r2SCAN+SOC run on CaLa2Zn in P4mm, (110) surface, 7.7 Å film finished: density of states within about 0.2 eV of the Fermi level = 1.091 states/eV per atom
HSE06 run on RuIr4 in R-3m, (10-11) surface, 9.3 Å film finished: density of states within about 0.2 eV of the Fermi level = 0.828 states/eV per atom
r2SCAN-L run on RhTa in P4/nmm, (001) surface plane, thickness t = 6.0 Å (remark: doubtful) finished: density of states within about 0.2 eV of the Fermi level = 1.214 states/eV per atom
SOGGA run on Co2Fe in C2/m, (001) surface plane, thickness t = 7.9 Å finished: density of states within about 0.2 eV of the Fermi level = 1.070 states/eV per atom, spin polarisation near the Fermi level = -67.42 %, largest spin moment on one atom = 2.621 μB
LDA run on Rh3RuHf4 in I4/mmm finished: density of states within about 0.2 eV of the Fermi level = 0.819 states/eV per atom
SOGGA run on CoNiCu3 in R3m, (11-20) surface, 3.7 Å film finished: density of states within about 0.2 eV of the Fermi level = 0.988 states/eV per atom, spin polarisation near the Fermi level = -60.35 %, largest spin moment on one atom = 1.923 μB
PBEsol run on CoSc2SiGe in C2/m, (001) surface plane, thickness t = 8.3 Å finished: density of states within about 0.2 eV of the Fermi level = 0.625 states/eV per atom
r2SCAN+SOC run on WTaS3Se in Cm, 2D sheet, 2 layers thick finished: density of states within about 0.2 eV of the Fermi level = 0.432 states/eV per atom
HSE06 run on HfTiN2 in P63/mmc, (11-20) surface, 7.7 Å film finished: density of states within about 0.2 eV of the Fermi level = 0.250 states/eV per atom
PBEsol run on Mn3Ba2As2O2 in I4/mmm, (100) surface plane, thickness t = 7.8 Å (remark: not the ground state) finished: density of states within about 0.2 eV of the Fermi level = 0.622 states/eV per atom, spin polarisation near the Fermi level = -32.68 %, largest spin moment on one atom = 3.720 μB
r2SCAN run on In4PdPt2, film, in (10-11) orientation,, thickness: approx. 7 Å, indexing: ordered cell, substitution: Mg for outermost In (remark: doubtful) finished: density of states within about 0.2 eV of the Fermi level = 0.375 states/eV per atom
HSE06 run on Mo3ZrHf2N6 in P-62m, (10-10) surface plane, thickness t = 8.8 Å finished: density of states within about 0.2 eV of the Fermi level = 0.268 states/eV per atom
HSE12s run on RuTi3 in Cmcm, (010) surface plane, thickness t = 4.4 Å finished: density of states within about 0.2 eV of the Fermi level = 0.918 states/eV per atom
PBEsol run on SnTi2 in Cmcm, (001) surface plane, thickness t = 11.1 Å finished: density of states within about 0.2 eV of the Fermi level = 1.448 states/eV per atom
HSE06 run on IrRhNi2Al4, (11-20) film, about 8 Å thick ({110} on the underlying cubic axes), with Co for the outermost Al finished: density of states within about 0.2 eV of the Fermi level = 0.276 states/eV per atom, spin polarisation near the Fermi level = -13.33 %, largest spin moment on one atom = 2.407 μB
r2SCAN run on Ga2Ti in I41/amd, (001) surface plane, thickness t = 6.0 Å (remark: doubtful) finished: density of states within about 0.2 eV of the Fermi level = 0.456 states/eV per atom
LDA run on BaCu8P4 in P-1, (100) surface, 15.1 Å film finished: density of states within about 0.2 eV of the Fermi level = 0.334 states/eV per atom
rMS-RPBEl run on InNiPtHf, film, in (110) orientation,, ~9 Å thick, outermost In replaced by Cd finished: density of states within about 0.2 eV of the Fermi level = 0.533 states/eV per atom
SCAN+rVV10 run on Ni3Fe2Mn in P4/mmm finished: density of states within about 0.2 eV of the Fermi level = 0.562 states/eV per atom, spin polarisation near the Fermi level = -38.56 %, largest spin moment on one atom = 3.397 μB
optPBE-vdW run on Y4Sc3 in I4/mmm finished: density of states within about 0.2 eV of the Fermi level = 1.669 states/eV per atom
r2SCAN run on Zn3MgO4, film, in (100) orientation,, ~11 Å thick, outermost Zn replaced by Cu finished: density of states within about 0.2 eV of the Fermi level = 0.189 states/eV per atom, spin polarisation near the Fermi level = -56.03 %, largest spin moment on one atom = 0.677 μB
r2SCAN+SOC run on AgPdF4 in P21/c, (001) surface plane, thickness t = 5.6 Å (remark: doubtful: a missing or small moment may come from starting with too little spin, or none) finished: density of states within about 0.2 eV of the Fermi level = 0.892 states/eV per atom
LDA run on Sn6CuNi in R-3 (remark: doubtful) finished: density of states within about 0.2 eV of the Fermi level = 0.371 states/eV per atom
TASK run on Zr4C3P in R-3m finished: density of states within about 0.2 eV of the Fermi level = 0.135 states/eV per atom